SrAlGeO3(BO3) (space group R-3); hybrid DFT (HSE06); theoretical band gap 5.72 eV
BeSi2B2 (space group Pnma); hybrid DFT (HSE06); theoretical band gap 0.59 eV
tetragonal Li2HgSiTe4 (space group I-42m, no. 121); hybrid DFT (HSE06); theoretical band gap 1.62 eV
tetragonal LiMg2NTe (space group P4/mmm, no. 123); hybrid DFT (HSE06); theoretical band gap 1.82 eV
trigonal TlI3 (space group P-3c1, no. 165); hybrid DFT (HSE06); theoretical band gap 1.97 eV
orthorhombic YNi2Cu2Zn (space group Cmmm, no. 65); DFT (r2SCAN); theoretical band gap 0.00 eV
cubic Rh2O3 (space group Ia-3, no. 206); hybrid DFT (HSE06); theoretical band gap 1.92 eV [experimental value: Rh2O3 (corundum, R-3c): optical gap 1.22 eV (298 K, indirect, reflectance)]
monoclinic HfAs2O7 (space group P2_1/c, no. 14); G0W0 with spin-orbit coupling; theoretical band gap 7.48 eV
trigonal ZrZnPN (space group P3m1, no. 156); r2SCANh; theoretical band gap 0.64 eV
monoclinic Cs2CdGeSe4 (space group C2/c, no. 15); hybrid DFT (HSE06); theoretical band gap 1.97 eV
rhombohedral ScAlO3 (space group R3m, no. 160); HSEsol; theoretical band gap 5.92 eV
triclinic Cu2ZnGaAlSe5 (space group P1, no. 1), start: r²SCAN; GW (G₀W₀@r2SCAN); theoretical band gap 1.38 eV
orthorhombic K4Ga3AlO8 (space group Pca2_1, no. 29); hybrid DFT (HSE06); theoretical band gap 5.17 eV
rhombohedral MnAl3Si2As3Se (space group R3m, no. 160); hybrid DFT (HSE06); theoretical band gap 1.56 eV
tetragonal ordered CdTe0.5S0.5 (space group P-4m2, no. 115); hybrid DFT (HSE06); theoretical band gap 1.35 eV
Hg3Ge18O6N20 (space group P-6); hybrid DFT (HSE06); theoretical band gap 0.00 eV
tetragonal Mg2SnGeSb4 (space group I-4, no. 82); hybrid DFT (HSE06); theoretical band gap 0.96 eV
orthorhombic CuInS2 (space group Pmc2_1, no. 26); hybrid DFT (HSE06); theoretical band gap 1.19 eV [experimental value: CuInS2 (chalcopyrite): band gap 1.5 eV (direct, rounded value)]
cubic NaBiTeSe (space group F-43m, no. 216); hybrid DFT (HSE06); theoretical band gap 1.83 eV
monoclinic CuHgGaTe3 (space group Cm, no. 8); hybrid DFT (HSE06); theoretical band gap 0.49 eV
orthorhombic AlGe (space group Pmma, no. 51); DFT (r2SCAN); theoretical band gap 0.00 eV
hexagonal ZrI2 (space group P6_3/mmc, no. 194); hybrid DFT (HSE06); theoretical band gap 0.86 eV [experimental value: ZrI2 (α (β-MoTe2 type), P21/m): band gap 0.1 eV (approximate, electrical)]
HgCd5O6 (space group C2/m); QSGW; theoretical band gap 1.19 eV
orthorhombic SiC (space group Pbam, no. 55); DD-RSH-CAM; theoretical band gap 3.61 eV [experimental value: SiC (phase not stated): band gap 3.0 eV (indirect)]
triclinic Na2SbAsSe4 (space group P1, no. 1); hybrid DFT (HSE06); theoretical band gap 1.54 eV
TlSbTe2 (space group R-3m); hybrid DFT (HSE06); theoretical band gap 0.33 eV
NaBi3Ge2As6O24 (space group P-3); hybrid DFT (HSE06); theoretical band gap 4.24 eV
RbLuF4 (space group P21/c); hybrid DFT (HSE06); theoretical band gap 8.79 eV
tetragonal Ba2Mg2TiP4 (space group P4_2/mcm, no. 132); r2SCAN+rVV10; theoretical band gap 0.30 eV
orthorhombic Na6BP(PO4)2 (space group Imm2, no. 44); r2SCAN+rVV10; theoretical band gap 0.93 eV
MgAlSiP3 (space group Cm); GW (G₀W₀@r2SCAN); theoretical band gap 1.63 eV
monoclinic Hf4TiSn3O16 (space group P2, no. 3); hybrid DFT (HSE06); theoretical band gap 4.97 eV